DFT results

Compound & Case & Functional & Remark & z$_{cation}$ − z$_{mid}$ [Å] \\
\hline
CuSbP$_2$S$_6$ monolayer isostructural with monolayer CuInP$_2$S$_6$ & relaxed from a polar start, dipole pointing up & GGA-PBEsol & the same calculation in r2SCAN+rVV10 missed its lab check; another form is lower than the polar one & 1.345 \\